DFT results

formula & space group & theory & bulk modulus K [GPa] \\
\hline
tetragonal Y5Os3 & P4/ncc & DFT-r2SCAN & 91 \\